Simulation summary

| crystal | space group | case | functional | remark | semi-local DFT ionization potential (IP) [eV] | χ (semilocal DFT) [eV] |
|---|---|---|---|---|---|---|
| Mg3HfBe2B26 | #2 | (001) facet | r2SCAN+rVV10 | the crystal distorts in a learned potential | 4.27 | 3.42 |
| V2W3O14 | #166 | (0001) facet | r2SCAN+rVV10 | - | 9.04 | 7.47 |